PBEsol predicts that a (11-20)-oriented rhombohedral ZnMn2C surface (space group #166) (7.0 Å film) has a net magnetic moment μ of 1.04 μB/atom.
r2SCAN+D3(BJ)-ATM predicts that the (010) surface of Y6GaTe5 (space group C2/m) (12.8 Å film) has a density of states within about 0.2 eV of the Fermi energy of 0.595 states/eV per atom.
MVS gives a (110)-oriented orthorhombic CaBa5 surface (space group #38) (9.1 Å film) (remark: doubtful: the cells may differ in a second way, such as a distortion that only some of them made, so their differences needn't come from the stated change) an E_vac − EF of 2.26 eV.
MACE-MPA-0 (machine-learned potential) predicts that neutral interstitial Sr in tetragonal Ni3PtSr2Ge4 (space group #115) (30-atom cell, from the pure elements) has a formation energy E_f of 3.32 eV.
BLYP predicts that a (001)-oriented orthorhombic MoSi2 surface (space group #62) (12.5 Å film) (remark: doubtful: it includes the strain energy of another functional's geometry) has a specific surface energy of 2.06 J m⁻².
LDA predicts that a (101)-oriented tetragonal TlNi2Se2 surface (space group #139) (11.0 Å film) has a density of states within about 0.2 eV of the Fermi energy of 0.886 states/eV per atom.
r2SCAN gives a neutral H interstitial defect in triclinic WTa6C7 (space group #2) (42-atom cell) a maximum change in position of a host atom of 0.296 Å.
Experiment gives TiMgO3 (R-3) a band gap of 3.7 eV (298 K). HSE06 gives LiNbO3-type TiMgO3 a theoretical widest DOS gap near the Fermi level EF of 5.127 eV and a theoretical HOMO-LUMO energy gap ΔEHL of 5.127 eV.
HISS gives monoclinic ZrGe3O8 (space group #3) a cell volume per atom of 9.7 Å3/atom.
PBEsol gives a (10-10)-oriented hexagonal Zn3PtSc3Si2 surface (space group #189) (11.3 Å film) an E_vac − EF of 3.39 eV.
HSE12 gives a neutral Cl vacancy defect (site 1 of 3) in monoclinic TaCl4 (space group #12) (40-atom cell) (remark: doubtful) a theoretical widest DOS gap near the Fermi level EF of 1.388 eV.
PBEsol predicts that a (110)-oriented slab of Mo2Ti (about 11 Å thick, with Al for the outermost Ti) has a density of states within about 0.2 eV of the Fermi energy of 0.903 states/eV per atom.